Computed values

titanium orthosilicate (Cmmm, #65) by r2SCAN → energy of formation -3.08 eV per atom
Cd1 Mg2 Pb1 (F-43m, #216) by LAK → energy of formation 0.13 eV per atom
Nb1 O8 W3 (Cmmm, #65) by r2SCAN (remark: doubtful: it includes the strain energy of another functional's geometry) → energy of formation -2.20 eV per atom
Ag11 Ni1 Sb1 Sn3 (Pm, #6) by MACE-MPA-0 (machine-learned potential) → energy of formation 0.01 eV per atom
Pb3C2Ge (I-4m2) by PBEsol (remark: doubtful: it includes the strain energy of another functional's geometry) → energy of formation 1.18 eV per atom
ordered InGa0.5Al0.5O3 (P-6m2, #187) by PW91 (remark: doubtful: it includes the strain energy of another functional's geometry) → energy of formation -1.99 eV per atom
Bi1 Ga1 In2 O6 (R3, #146) by MACE-MPA-0 (machine-learned potential) → energy of formation -1.66 eV per atom
ordered Mg0.5Cd0.5SnO2 (Pm, #6) by rev-vdW-DF2 → energy of formation -1.60 eV per atom
Cu2 Mg1 Se2 (P-4m2, #115) by PBEsol → energy of formation -0.45 eV per atom
Hf1 N3 Zr2 (I4/mmm, #139) by r2SCAN (remark: doubtful: it includes the strain energy of another functional's geometry) → energy of formation -1.99 eV per atom
As1 Cu6 S8 Sb1 (Pm, #6) by PET-OMAD-S (machine-learned potential) → energy of formation -0.25 eV per atom
AlC (P63/mmc) by MACE-MPA-0 (machine-learned potential) → energy of formation 0.41 eV per atom
VMo3N2 (C2/m) by PBE → energy of formation -0.47 eV per atom
In1 Sb1 Se1 Te2, ultrathin sheet by PBE → energy of formation -0.25 eV per atom
zinc blende ZnO by MACE-MPA-0 (machine-learned potential) → energy of formation -1.57 eV per atom [measured: ZnO (zincite, P63mc): formation enthalpy -348.28 kJ/mol, or -1.8048 eV/atom (298 K)]
C1 Nb1 Si1 W1 (R3m, #160) by PW91 (remark: doubtful: it includes the strain energy of another functional's geometry) → energy of formation -0.18 eV per atom
Ru3Co2 (P-3m1) by MACE-MPA-0 (machine-learned potential) → energy of formation 0.55 eV per atom
Si4 Ta1 V1 (P6222, #180) by LDA → energy of formation -0.54 eV per atom
indium niobate (P21/c, #14) by PBE → energy of formation -2.10 eV per atom
LiMnAlF6 (P321) by PBE+U → energy of formation -3.45 eV per atom
BeReN2 (P63/mmc) by PBEsol → energy of formation -0.23 eV per atom
AgFeOS (R3m) by PBE → energy of formation -0.36 eV per atom
ordered InSb0.8As0.2 (R3m, #160) by PBE+D3(BJ) → energy of formation -0.07 eV per atom
ordered Ba0.5Ca0.5HfO3 (Pmm2, #25) by LDA → energy of formation -3.83 eV per atom
niobium-germanium (Pm-3m, #221) by PBEsol → energy of formation -0.24 eV per atom
ordered Sc0.4In0.4Al0.2N (Cm, #8) by PET-OMat-S+D3(BJ) (machine-learned potential) → energy of formation -0.99 eV per atom
Co1 Mn1 Ni1 Pt1 (Pmmm, #47) by MACE-MPA-0 (machine-learned potential) → energy of formation -0.19 eV per atom
ordered Si2.5GeSn0.5C (R3m, #160) by r2SCAN → energy of formation 0.47 eV per atom
ZrNbTi2Ge2Si6 (C2) by PBEsol → energy of formation -0.61 eV per atom
Ag2ZnSiSe4 (P-3m1) by PBE+D3(BJ) → energy of formation -0.07 eV per atom
ordered Sc0.5Ga0.25Al0.25N (P4/mmm, #123) by PET-OMAD-S (machine-learned potential) → energy of formation -1.31 eV per atom
ordered Hg0.25Cd0.25Zn0.5O (P3m1, #156) by PBEsol (remark: doubtful: it includes the strain energy of another functional's geometry) → energy of formation -0.98 eV per atom